DFT results

Calculations on the isolated neutral Re–Pt diatomic system (lowest electronic state found, head-on collision, vs. center-of-mass energy) with scalar-relativistic MP2 (remark: not checked against measurements; lacks spin-orbit coupling, which matters here) yield a classical turning point at 1 eV of 1.836 Å, a classical turning point at 3 eV of 1.775 Å, a classical turning point at 10 eV of 1.637 Å, a classical turning point at 30 eV of 1.459 Å, a classical turning point at 100 eV of 1.227 Å and a classical turning point at 300 eV of 1.004 Å.
Calculations on an isolated pair of neutral Ga and Rb atoms (lowest electronic state found, head-on collision, by centre-of-mass energy) with scalar-relativistic r2SCAN (remark: not checked against measurements) yield a classical turning point at 1000 eV of 0.607 Å and a classical turning point at 3000 eV of 0.4224 Å.
With scalar-relativistic LDA, we obtain for the isolated neutral Ne–Hf diatomic system (lowest electronic state found, head-on collision, vs. center-of-mass energy) (remark: not checked against measurements; lacks spin-orbit coupling, which matters here) a classical turning point at 1 eV of 1.963 Å, a classical turning point at 3 eV of 1.706 Å, a classical turning point at 10 eV of 1.438 Å, a classical turning point at 30 eV of 1.200 Å, a classical turning point at 100 eV of 0.932 Å and a classical turning point at 300 eV of 0.711 Å.
With scalar-relativistic ωB97M-V, we obtain for an isolated pair of neutral Cr and Tl atoms (lowest electronic state found, head-on collision, by centre-of-mass energy) (remark: not checked against measurements) a classical turning point at 300 eV of 0.887 Å, a classical turning point at 1000 eV of 0.654 Å and a classical turning point at 3000 eV of 0.4706 Å.
Calculations on the isolated neutral Ga–W diatomic system (lowest electronic state found, head-on collision, vs. center-of-mass energy) with scalar-relativistic PBE0 (remark: not checked against measurements) yield a classical turning point at 300 eV of 0.882 Å, a classical turning point at 1000 eV of 0.660 Å and a classical turning point at 3000 eV of 0.485 Å.
Calculations on the isolated neutral Rb–Ta diatomic system (lowest electronic state found, head-on collision, vs. center-of-mass energy) with scalar-relativistic LDA (remark: not checked against measurements) yield a classical turning point at 300 eV of 0.931 Å, a classical turning point at 1000 eV of 0.687 Å and a classical turning point at 3000 eV of 0.508 Å.
Calculations on the isolated neutral Cr–Se diatomic system (lowest electronic state found, head-on collision, vs. center-of-mass energy) with scalar-relativistic ωB97M-V (remark: not checked against measurements) yield a classical turning point at 1 eV of 1.740 Å, a classical turning point at 3 eV of 1.659 Å, a classical turning point at 10 eV of 1.492 Å, a classical turning point at 30 eV of 1.282 Å, a classical turning point at 100 eV of 1.021 Å and a classical turning point at 300 eV of 0.787 Å.
With scalar-relativistic CCSD(T), we obtain for an isolated pair of neutral C and Rh atoms (lowest electronic state found, head-on collision, by centre-of-mass energy) (remark: not checked against measurements) a classical turning point at 1 eV of 1.226 Å, a classical turning point at 3 eV of 1.191 Å, a classical turning point at 10 eV of 1.106 Å, a classical turning point at 30 eV of 0.974 Å, a classical turning point at 100 eV of 0.792 Å and a classical turning point at 300 eV of 0.610 Å.